Calculated properties

r2SCAN meta-GGA run on ordered HgSe0.5Te0.5 (space group #160), silver on the mercury site (next to 4 Te), 1 of 16 replaced finished: unit-cell parameter a = 4.484 Å, c lattice constant = 44.30 Å, avg. dopant–NN distance (4 neighbors) = 2.731 Å, change in cell volume per atom = -1.052 %
r2SCAN meta-GGA run on ordered YIn0.5Al0.5N2 (space group #6), silicon on the aluminum site, 1 of 4 replaced finished: unit-cell parameter a = 5.444 Å, unit-cell parameter b = 3.589 Å, c lattice constant = 6.326 Å, avg. dopant–NN distance (4 neighbors) = 1.822 Å, change in cell volume per atom = 0.131 %
r2SCAN+D3(BJ) run on Mo2NbTa2S10 (space group #8) finished: unit-cell parameter a = 12.26 Å, unit-cell parameter b = 3.270 Å, c lattice constant = 14.54 Å, volumetric mass density = 5.726 g/cm3, avg. NN distance r_NN = 2.426 Å, conventional unit cell angle β = 105.8 degrees
r2SCAN meta-GGA run on SnV5 (space group #65) finished: unit-cell parameter a = 4.347 Å, unit-cell parameter b = 12.48 Å, c lattice constant = 3.195 Å, volumetric mass density = 7.154 g/cm3, avg. NN distance r_NN = 2.551 Å, shortest interatomic contact = 2.507 Å
r2SCAN meta-GGA run on Au3Pd4Ti4 (space group #139) finished: unit-cell parameter a = 3.333 Å, c lattice constant = 31.63 Å, volumetric mass density = 11.42 g/cm3, avg. NN distance r_NN = 2.693 Å, shortest interatomic contact = 2.652 Å
r2SCAN meta-GGA run on M-yttrium tantalate (space group #15), lithium on the tantalum site, 1 of 8 replaced finished: unit-cell parameter a = 6.997 Å, unit-cell parameter b = 11.04 Å, c lattice constant = 5.030 Å, avg. dopant–NN distance (4 neighbors) = 2.054 Å, change in cell volume per atom = 0.939 %
r2SCAN meta-GGA run on SnLaO (space group #129), nitrogen on the oxygen site, 1 of 8 replaced finished: unit-cell parameter a = 4.103 Å, c lattice constant = 8.498 Å, avg. dopant–NN distance (4 neighbors) = 2.334 Å, change in cell volume per atom = 1.657 %
r2SCAN meta-GGA run on mercury telluride (space group #216), iodine on the tellurium site, 12.5% I substitution finished: unit-cell parameter a = 6.655 Å, avg. dopant–NN distance (4 neighbors) = 3.183 Å, change in cell volume per atom = 3.796 %
DFT (PBEsol) run on Cu4Ni4Pt (space group #139) finished: unit-cell parameter a = 7.582 Å, c lattice constant = 3.539 Å, volumetric mass density = 11.17 g/cm3, avg. NN distance r_NN = 2.484 Å, shortest interatomic contact = 2.462 Å
r2SCAN meta-GGA run on Pd6S (space group P-31c), Sn substituting for Pd, 1 in 36 finished: unit-cell parameter a = 5.124 Å, c lattice constant = 9.542 Å, change in cell volume per atom = 0.901 %
r2SCAN meta-GGA run on NiCuIn3 (space group P3m1), Zn substituting for In (next to 3 Cu, 6 In and 2 Ni), 1 in 18 finished: unit-cell parameter a = 4.435 Å, c lattice constant = 5.281 Å, avg. dopant–NN distance (11 neighbors) = 2.873 Å, change in cell volume per atom = -1.406 %
r2SCAN meta-GGA run on AlCuSTe (space group #24), arsenic on the sulfur site, 1 of 8 replaced finished: unit-cell parameter a = 5.655 Å, unit-cell parameter b = 5.702 Å, c lattice constant = 11.32 Å, avg. dopant–NN distance (4 neighbors) = 2.388 Å, change in cell volume per atom = 0.898 %
r2SCAN+D3(BJ) run on CdI2-type silicon disulfide, ruthenium on the silicon site, 1 of 9 replaced finished: unit-cell parameter a = 3.301 Å, c lattice constant = 5.770 Å, avg. dopant–NN distance (6 neighbors) = 2.353 Å, change in cell volume per atom = 0.267 %
HSE06 hybrid DFT run on AgNCO (space group #148), gallium on the silver site, 1 of 6 replaced finished: unit-cell parameter a = 16.83 Å, c lattice constant = 5.783 Å, avg. dopant–NN distance (2 neighbors) = 2.252 Å, change in cell volume per atom = 8.506 %
r2SCAN meta-GGA run on LiNbO3-type zinc metatitanate (space group #161), magnesium on the titanium site, 12.5% Mg substitution finished: unit-cell parameter a = 5.077 Å, c lattice constant = 13.81 Å, avg. dopant–NN distance (3 neighbors) = 2.018 Å, change in cell volume per atom = 0.195 %
DFT (PBEsol) run on Sc6RuCo (space group I4/mmm) finished: unit-cell parameter a = 4.448 Å, c lattice constant = 16.00 Å, volumetric mass density = 4.507 g/cm3, avg. NN distance r_NN = 2.809 Å, shortest interatomic contact = 2.697 Å
r2SCAN meta-GGA run on Hf2Cr3Si (space group P63/mmc) finished: unit-cell parameter a = 4.955 Å, c lattice constant = 8.243 Å
r2SCAN meta-GGA run on V12Ga3Sn (space group Pmmm) finished: unit-cell parameter a = 4.824 Å, unit-cell parameter b = 4.828 Å, c lattice constant = 9.511 Å
r2SCAN meta-GGA run on InNi9Sb2 (space group #123), gallium on the indium site, 1 of 4 replaced finished: unit-cell parameter a = 3.680 Å, c lattice constant = 11.01 Å, avg. dopant–NN distance (12 neighbors) = 2.550 Å, change in cell volume per atom = -0.992 %
HSE06 hybrid DFT run on Ba3CaTe4 (space group P2/c), Se substituting for Te (next to 4 Ba and 2 Ca), 12.5% Se finished: unit-cell parameter a = 8.385 Å, unit-cell parameter b = 9.690 Å, c lattice constant = 8.378 Å, avg. dopant–NN distance (6 neighbors) = 3.321 Å, change in cell volume per atom = -2.031 %
DFT (PBEsol) run on PuNi2Si2 (space group I4/mmm), Zr substituting for Pu, 1 in 8 finished: unit-cell parameter a = 3.859 Å, c lattice constant = 9.662 Å, avg. dopant–NN distance (16 neighbors) = 3.013 Å, change in cell volume per atom = -1.006 %
r2SCAN meta-GGA run on LaRh2GaGe (space group I4mm) finished: unit-cell parameter a = 4.243 Å, c lattice constant = 10.43 Å
r2SCAN meta-GGA run on Mg3ZrPt2 (space group Pmc21) finished: unit-cell parameter a = 4.195 Å, unit-cell parameter b = 8.162 Å, c lattice constant = 6.539 Å
r2SCAN meta-GGA run on zinc diarsenide (space group #96), aluminum on the zinc site, 1 of 16 replaced finished: unit-cell parameter a = 5.390 Å, c lattice constant = 19.30 Å, avg. dopant–NN distance (4 neighbors) = 2.482 Å, change in cell volume per atom = 0.216 %